DFT results

We ran rev-vdW-DF2 on β-SnF2 in P212121 and found that its net spin moment is 0.00 μB/atom.
We ran r2SCAN on ScPd2Ge in Fm-3m and found that its net spin moment is 0.00 μB/atom.
We ran r2SCAN+rVV10 on scandium oxychloride in P-6m2 and found that its net spin moment is 0.00 μB/atom.
When TaSbO4 in Cc is calculated with PBEsol, the net spin moment is 0.00 μB/atom.
When ThB2C in Pmma is calculated with r2SCAN, the net spin moment is 0.00 μB/atom.
When NaPdPS4 in I4/mcm is calculated with r2SCAN, the net spin moment is 0.00 μB/atom.
We ran r2SCAN+rVV10 on CaPdN in P4/nmm and found that its net spin moment is 0.33 μB/atom.
When LaRh2Si2 in I4/mmm is calculated with r2SCAN+rVV10, the net spin moment is 0.00 μB/atom.
We ran r2SCAN+rVV10 on BaSrTh2N4 in P63/mmc and found that its net spin moment is 0.00 μB/atom.
When ordered Rb0.5Li0.5CuBr2 in I222 is calculated with r2SCAN+rVV10, the net spin moment is 0.00 μB/atom.
We ran r2SCAN on LiIrGa2 in Fm-3m and found that its net spin moment is 0.00 μB/atom.
When Ac3As in P-6m2 is calculated with r2SCAN, the net spin moment is 0.00 μB/atom.
When CsCo2Sb2 in I4/mmm is calculated with r2SCAN, the net spin moment is 0.00 μB/atom.
When BaTlGa in P63mc is calculated with r2SCAN, the net spin moment is 0.00 μB/atom.
When LaRuSn in Pnma is calculated with r2SCAN, the net spin moment is 0.00 μB/atom.
When potassium hexafluoronickelate in Fm-3m is calculated with r2SCAN+U, the net spin moment is 0.00 μB/atom.
When ordered HfGeTe2.5Se0.5 in P3m1 is calculated with r2SCAN+rVV10, the net spin moment is 0.00 μB/atom.
We ran r2SCAN+U on SrNdCrO4 in I4mm (remark: 4f moments left out) and found that its net spin moment is 0.00 μB/atom.
When Ni2GaAl2 in P-3m1 is calculated with PBE, the net spin moment is 0.00 μB/atom.
We ran r2SCAN+rVV10 on Rb2TlPo6 in Immm and found that its net spin moment is 0.00 μB/atom.
We ran r2SCAN+rVV10 on Na4TiSe4 in Pnma and found that its net spin moment is 0.00 μB/atom.
When CsAu3 in R-3m is calculated with PBEsol, the net spin moment is 0.00 μB/atom.
When K2AcNb2O7 in I4/mmm is calculated with r2SCAN, the net spin moment is 0.00 μB/atom.
When Sr3Ga2Si2 in Immm is calculated with r2SCAN, the net spin moment is 0.00 μB/atom.